{"compound": "wet chemical oxidation of the Si-Si bond in silicon (cluster model SiH2(OH)-Si(SiH3)3) by aqueous HO2⁻", "system": "reactants plus 3 explicit H2O, etchant conc. 1 M, multistep oxidative route", "method": "r²SCAN-D4/SMD//B3LYP-D4", "remark": "this method missed its lab check", "ΔG(separated reactants → reactant complex) at 25 °C [kJ mol⁻¹]": -22.1, "first transition-state free energy referenced to the reactants at infinite separation (silicon–oxygen bond formation, 25 °C) [kJ mol⁻¹]": 17.0, "relative Gibbs energy of the intermediate adduct (25 °C, separated reactants taken as zero) [kJ mol⁻¹]": -5.1, "ΔG(TS2) vs. separated reactants (Si–O forming, Si–Si and O–O breaking, 25 °C) [kJ mol⁻¹]": -17.7, "Gibbs free energy change from the separated reactants to the product complex at 25 °C [kJ mol⁻¹]": -504.0}
{"compound": "Si–Si bond cleavage in the SiGe cluster model SiH2(OH)-Si(SiH3)2GeH3 by F⁻ in aqueous solution", "system": "associative pathway, 3 additional explicit waters, etchant concentration 1 mol/L", "method": "PBE0-D3(BJ)/SMD//B3LYP-D4", "remark": "this method missed its lab check", "ΔG(separated reactants → reactant complex) at 25 °C [kJ mol⁻¹]": 15.0, "first transition-state free energy referenced to the reactants at infinite separation (silicon–fluorine bond formation, 25 °C) [kJ mol⁻¹]": 41.2, "ΔG for forming the first intermediate, an adduct, from the separate reactants at 25 °C [kJ mol⁻¹]": 37.1, "free energy of intermediate 2, with the bond cleaved and a new group on the centre, relative to the isolated reactants at 25 °C [kJ mol⁻¹]": 20.5, "free energy of the third activated complex (H transfer) relative to the sum of the individual reactant free energies at 25 °C [kJ mol⁻¹]": 29.2, "Gibbs free energy change from the separated reactants to the product complex at 25 °C [kJ mol⁻¹]": -28.8}
{"compound": "aqueous oxidation of the Ge-Ge bond of GeH(SiH3)2-GeH3 (a cluster model of SiGe) by peracetic acid", "system": "+3 explicit H2O, 1 M etchant, 1-step oxidation", "method": "PBE0-D3(BJ)/SMD//B3LYP-D4", "remark": "this method missed its lab check", "ΔG(separated reactants → reactant complex) at 25 °C [kJ mol⁻¹]": 19.7, "Gibbs energy of the transition state relative to the separated reactants (2 Ge-O bonds form, Ge-Ge breaks and O-O breaks, 25 °C) [kJ/mol]": 135.2, "Gibbs free energy change from the separated reactants to the product complex at 25 °C [kJ mol⁻¹]": -306.6}
{"compound": "the aqueous cleavage of the Ge-H bond of GeH(GeH3)F-H (a cluster model of germanium) by HF", "system": "3 further explicit waters, etchant at 1 mol/L, associative path", "method": "PBE0-D3(BJ)/SMD//B3LYP-D4", "remark": "this method missed its lab check", "ΔG(separated reactants → reactant complex) at 25 °C [kJ mol⁻¹]": 23.8, "relative Gibbs energy of the intermediate adduct (25 °C, separated reactants taken as zero) [kJ mol⁻¹]": 45.7, "ΔG_TS2 (Ge-H breaking + H transfer, T = 25 °C, relative to the free reactants) [kJ mol⁻¹]": 118.8, "Gibbs free energy change from the separated reactants to the product complex at 25 °C [kJ mol⁻¹]": 10.0}
{"compound": "wet-etch step in which aqueous F⁻ breaks the Si-Cl bond of Si(SiH3)3-Cl (a model cluster for silicon previously etched with a halogen)", "system": "no further explicit waters, etchant at 1 mol/L, direct path with no adduct", "method": "LC-ωPBE-D3(BJ)/SMD//B3LYP-D4", "remark": "this method missed its lab check; with so few waters the separated reactants lie too high, so the etchant seems too reactive", "ΔG(separated reactants → reactant complex) at 25 °C [kJ mol⁻¹]": 17.7, "Gibbs free energy change from the separated reactants to the product complex at 25 °C [kJ mol⁻¹]": -91.4}
{"compound": "aqueous cleavage of the Si-O bond of Si(OH)2-O in the ring Si(OH)2O(SiH2O)4 (a cluster model of SiO2) by HF with H3O⁺", "system": "3 additional explicit water molecules, 1 M preassociated etchant, associative pathway", "method": "PBE0-D3(BJ)/SMD//B3LYP-D4", "remark": "this method missed its lab check", "ΔG(separated reactants → reactant complex) at 25 °C [kJ mol⁻¹]": 16.8, "ΔG_TS1 referenced to the separate reactants (Si–F bond making and H transfer, T = 25 °C) [kJ mol⁻¹]": 66.2, "ΔG for forming the first intermediate, an adduct, from the separate reactants at 25 °C [kJ mol⁻¹]": 44.7, "G(TS2) − G(separated reactants) for H transfer at 25 °C [kJ mol⁻¹]": 49.5, "free energy of intermediate 2 (an adduct) with respect to the isolated reactants at 25 °C [kJ mol⁻¹]": 27.9, "free energy of the third transition state (2 hydrogen transfers) relative to the isolated reactants at 25 °C [kJ mol⁻¹]": 39.3}
{"compound": "aqueous cleavage of the Si-O bond of Si(OH)3-OCH3 (a cluster model of deposited SiO2) by OH⁻", "system": "associative pathway, 3 additional explicit waters, etchant concentration 1 mol/L", "method": "r²SCAN-D4/SMD//B3LYP-D4", "remark": "this method missed its lab check", "ΔG(separated reactants → reactant complex) at 25 °C [kJ mol⁻¹]": -15.8, "first transition-state free energy referenced to the reactants at infinite separation (silicon–oxygen bond formation, 25 °C) [kJ mol⁻¹]": 32.4, "relative Gibbs energy of the intermediate adduct (25 °C, separated reactants taken as zero) [kJ mol⁻¹]": 6.4, "Gibbs energy at 25 °C of the second transition state, where the silicon–oxygen bond breaks, referenced to infinitely separated reactants [kJ mol⁻¹]": 23.8, "Gibbs free energy change from the separated reactants to the product complex at 25 °C [kJ mol⁻¹]": -18.5}
{"compound": "HF-mediated Si–O bond scission in the SiO2 model cluster Si(OSiH3)(OH)2-OSiH3 in water", "system": "1 further explicit water, etchant at 1 mol/L, associative path", "method": "DLPNO-CCSD(T)/CBS//B3LYP-D4 plus ωB97M-V/SMD solvation", "remark": "this method missed its lab check", "ΔG(separated reactants → reactant complex) at 25 °C [kJ mol⁻¹]": 24.2, "Gibbs free energy of the first transition state (Si-F bond formation and 2 H transfers) relative to the separated reactants at 25 °C [kJ mol⁻¹]": 88.5, "ΔG for forming the first intermediate, an adduct, from the separate reactants at 25 °C [kJ mol⁻¹]": 29.2, "TS2 free energy vs. free reactants (2 H transfers, 25 °C) [kJ mol⁻¹]": 77.3, "free energy of intermediate 2 (an adduct) with respect to the isolated reactants at 25 °C [kJ mol⁻¹]": 45.1, "Gibbs free energy change from the separated reactants to the product complex at 25 °C [kJ mol⁻¹]": 12.6}
{"compound": "the aqueous cleavage of the Si-Si bond of Si(OSiH3)3-SiH3 (a cluster model of silicon under its native oxide) by F⁻", "system": "3 further explicit waters, etchant at 1 mol/L, associative path", "method": "PBE0-D3(BJ)/SMD//B3LYP-D4", "remark": "this method missed its lab check", "ΔG(separated reactants → reactant complex) at 25 °C [kJ mol⁻¹]": 46.3, "ΔG for forming the first intermediate, an adduct, from the separate reactants at 25 °C [kJ mol⁻¹]": 37.6, "ΔG(separated reactants → TS2) for Si–Si bond cleavage at 25 °C [kJ mol⁻¹]": 74.7, "free energy of intermediate 2, with the bond cleaved and a new group on the centre, relative to the isolated reactants at 25 °C [kJ mol⁻¹]": 52.4, "free energy of the third activated complex (H transfer) relative to the sum of the individual reactant free energies at 25 °C [kJ mol⁻¹]": 69.0, "Gibbs free energy change from the separated reactants to the product complex at 25 °C [kJ mol⁻¹]": -56.6}
{"compound": "the aqueous oxidation of the Si-H bond of SiHF2-H by peracetic acid", "system": "3 further explicit waters, etchant at 1 mol/L, multistep oxidation", "method": "DLPNO-CCSD(T)/CBS//B3LYP-D4 plus ωB97M-V/SMD solvation", "remark": "this method missed its lab check", "ΔG(separated reactants → reactant complex) at 25 °C [kJ mol⁻¹]": 30.3, "ΔG_TS1 referenced to the separate reactants (Si–O bond making and H transfer, T = 25 °C) [kJ mol⁻¹]": 36.2, "relative Gibbs energy of the intermediate adduct (25 °C, separated reactants taken as zero) [kJ mol⁻¹]": 34.4, "TS2 free energy relative to the sum of the isolated reactants (H-O forms as Si-H and O-O break with H transfer, T = 25 °C) [kJ mol⁻¹]": 75.3, "Gibbs free energy change from the separated reactants to the product complex at 25 °C [kJ mol⁻¹]": -446.2}
{"compound": "Si–H cleavage reaction of SiHF2-H with HF2⁻ in water", "system": "associative pathway, 3 additional explicit waters, etchant concentration 1 mol/L", "method": "ωB97M-V/C-PCM//B3LYP-D4", "remark": "this method missed its lab check", "ΔG(separated reactants → reactant complex) at 25 °C [kJ mol⁻¹]": 27.3, "ΔG for forming the first intermediate, an adduct, from the separate reactants at 25 °C [kJ mol⁻¹]": -4.3, "free energy of intermediate 2 (an adduct) with respect to the isolated reactants at 25 °C [kJ mol⁻¹]": 32.6, "Gibbs energy of the third transition state relative to the separated reactants (Si-H breaks and H transfer, 25 °C) [kJ/mol]": 37.3, "Gibbs free energy change from the separated reactants to the product complex at 25 °C [kJ mol⁻¹]": -119.2}
{"compound": "aqueous cleavage of the Si-N bond of Si(NH2)2F-NHSiH3 (a cluster model of silicon nitride) by water (helped by acetic acid)", "system": "associative pathway, 3 additional explicit waters, etchant concentration 1 mol/L", "method": "r²SCAN-D4/SMD//B3LYP-D4", "remark": "this method missed its lab check", "ΔG(separated reactants → reactant complex) at 25 °C [kJ mol⁻¹]": 9.6, "first transition-state free energy referenced to the reactants at infinite separation (silicon–oxygen bond formation, 25 °C) [kJ mol⁻¹]": 23.8, "ΔG for forming the first intermediate, an adduct, from the separate reactants at 25 °C [kJ mol⁻¹]": -8.0, "free energy of intermediate 2 (an adduct) with respect to the isolated reactants at 25 °C [kJ mol⁻¹]": -34.2, "free energy of the third activated complex (H transfer) relative to the sum of the individual reactant free energies at 25 °C [kJ mol⁻¹]": -18.1, "ΔG(INT3, adduct) vs. separated reactants at 25 °C [kJ mol⁻¹]": -32.8}